Simulation summary

formula	case	functional	remark	non-dissociative adsorption energy (negative if bound) [eV]
bare Mo(110)	triethylaluminium adsorbed on a full inhibitor layer of butanethiol (bound by BuSH → C4H9S* + ½ H2; 5.9 per nm²), less one molecule per cell,, 1.54 nm² cell	optB88-vdW//r2SCAN+rVV10	not checked against measurements	-0.79
clean p(2×2)-reconstructed Si(100) surface with asymmetric dimers	B2H6 adsorbed, cell footprint 1.18 nm²	r2SCAN+rVV10	-	-0.42
a-SiO2 slab with 4.1 surface OH per nm²	tricarbonyl(trimethylenemethane)ruthenium adsorbed on a full inhibitor layer of 2,2,6,6-tetramethyl-3,5-heptanedione (enol) (bound by Hthd + OH* → C11H19O2* + H2O; 1.4 per nm²), less one molecule per cell,, cell footprint 1.45 nm²	r2SCAN+rVV10	not checked against measurements; one patch of a glass that a learned potential made; the slab has a lower form	-0.82
TiN(100) (clean surface)	tricarbonyl(trimethylenemethane)ruthenium adsorbed on a full inhibitor layer of pivalic acid (bound by tBuCOOH → C5H9O2* + ½ H2; 3.9 per nm²), less one molecule per cell,, cell footprint 1.78 nm²	optB88-vdW//r2SCAN+rVV10	not checked against measurements	-0.58
a-Al2O3 slab with 7.2 surface OH per nm²	tetrakis(dimethylamido)molybdenum adsorbed on a full inhibitor layer of (dimethylamino)trimethylsilane (bound by SiMe3(NMe2) + H* → SiC3H9* + C2H7N; 2.7 per nm²), cell footprint 1.11 nm²	HSE06-D3(BJ)//r2SCAN+rVV10	not checked against measurements; one patch of a glass that a learned potential made; the slab has a lower form	-0.75
pristine C54-TiSi2(001)	tricarbonyl(trimethylenemethane)ruthenium adsorbed on a full inhibitor layer of pyridine (bound by pyridine → C5H4N* + H*; 3.8 per nm²), cell footprint 1.57 nm²	optB88-vdW//r2SCAN+rVV10	not checked against measurements; the slab has a lower form	-0.82
Cu(111) (clean surface)	Hf(NO3)4 adsorbed on a full inhibitor layer of butanethiol (bound by BuSH → C4H9S* + ½ H2; 6.1 per nm²), cell footprint 1.48 nm²	r2SCAN+rVV10	not checked against measurements	-0.66
a-TiO2 slab with 4.1 surface OH per nm²	H2O adsorbed on a full inhibitor layer of bis(dimethylamino)dimethylsilane (bound by SiMe2(NMe2)2 + H* → SiC4H12N* + C2H7N; 2.0 per nm²), cell footprint 1.46 nm²	r2SCAN+rVV10	this method missed its lab check on layers' densities and losses; one patch of a glass that a learned potential made	-0.80